rhombohedral Ag3S8Ti3 (R-3m), tin incorporated on the titanium sublattice (SnTi), 1 in 6 by r²SCAN -> ΔE_sub 3.11 eV
triclinic Re2S3Se (P-1) by MACE-MPA-0+D3(BJ) (machine-learned potential) -> formation energy per atom -0.61 eV/atom
ScTlGeBr6 (P312), (11-20) surface, 14.0 Å film by r2SCAN+D3(BJ)-ATM+SOC (remark: doubtful: it includes the strain energy of another functional's geometry) -> surface energy γ 0.20 J/m²
cubic FeV2W (Fm-3m), titanium incorporated on the vanadium sublattice (Ti_V), 1 in 16 by GGA-PBEsol -> ΔE_sub -0.19 eV
rhombohedral NiSSe (R-3m) by r2SCAN+D3(BJ) -> DOS near EF (about ±0.2 eV) 0.439 states/eV per atom
monoclinic GeIrNi7Si7 (Pm), zinc incorporated on the nickel sublattice (ZnNi) (site 7 of 7), 1 in 14 by optPBE-vdW -> DOS near EF (about ±0.4 eV) 0.327 states/eV per atom
Sr2CaYMg8Pt4 (Cm) by LDA (VWN) (remark: doubtful: it includes the strain energy of another functional's geometry) -> excess enthalpy over a mechanical mixture of Amm2 SrCaMg4Pt2 and Amm2 SrYMg4Pt2 -0.071 meV/atom
orthorhombic Ge2LaNiRu (F222) by SevenNet-0 (machine-learned potential) -> B0 107 GPa
monoclinic BiLuO4 (C2/c), neutral interstitial helium (He_i), 24-atom cell, from the pure elements by revTPSS (remark: doubtful: it includes the strain energy of another functional's geometry) -> defect formation enthalpy ΔHf 0.78 eV
Te (Pm-3m), (001) surface, 9.5 Å film by MS2 (remark: doubtful: it includes the strain energy of another functional's geometry) -> surface energy γ 0.19 J/m²
trigonal Nb3Pt2Ti4 (P-3m1) by r2SCAN+SOC -> formation energy per atom -0.54 eV/atom
tetragonal Co2Se2Tl (I4/mmm), (101) slab, 10.9 Å film by GGA-PBEsol -> nearest-neighbor distance averaged over all atoms 2.354 Å, film thickness (nucleus to nucleus) 10.49 Å, minimum nearest-neighbour distance 2.151 Å
rhombohedral AuBaMgZn (R3m), neutral gold vacancy (VAu), 32-atom cell by HSE -> DOS near EF (about ±0.4 eV) 0.520 states/eV per atom
orthorhombic Mg5Rh6Te (Cmmm), (010) slab, 13.1 Å film by r²SCAN -> surface energy γ 1.76 J/m²
Au6Ag5Sn (C2/m), (010) surface, 13.1 Å film by r²SCAN -> DOS near EF (about ±0.2 eV) 0.271 states/eV per atom
MgSc2SnSi (Pmc21) by PET-OMat-S (machine-learned potential) -> B0 75 GPa
Zr5Sb3S (P63/mcm), Pb substituting for Sb, 1 in 12 by r2SCAN+SOC -> DOS near EF (about ±0.4 eV) 0.532 states/eV per atom
monoclinic Co2Ni2Ru3 (Cm), (010) slab, 5.1 Å film by BEEF-vdW -> DOS near EF (about ±0.2 eV) 1.566 states/eV per atom, electron spin polarization in an energy window around EF -11.16 %, highest spin magnetic moment among all atomic sites 1.646 Bohr magnetons
GdBi2O4Cl (P4/mmm), Sn substituting for Bi, under -3% of biaxial strain in the (001) plane, 12.5% Sn by r²SCAN -> total spin magnetic moment of the cell 27 Bohr magnetons, highest spin magnetic moment among all atomic sites 6.870 Bohr magnetons
hexagonal C2GaMn4Zn (P-6m2), (11-20) slab, 5.7 Å film by HSE (remark: doubtful) -> electron work function 4.05 eV
orthorhombic AgCNS, tin incorporated on the sulfur sublattice (SnS), 1 in 8 by HSE (remark: doubtful: it includes the strain energy of another functional's geometry) -> ΔE_sub 2.63 eV
tetragonal CaO8V2Zr (I-4m2), (100) slab, 10.5 Å film by HISS+SOC -> calculated smallest valence-to-conduction band gap at the same k-point 4.872 eV
6R-tantalum diselenide (R3m) by optB88-vdW -> DOS near EF (about ±0.4 eV) 0.582 states/eV per atom
hexagonal AsAuSr (P-6m2) by r2SCAN+SOC -> DOS near EF (about ±0.4 eV) 0.107 states/eV per atom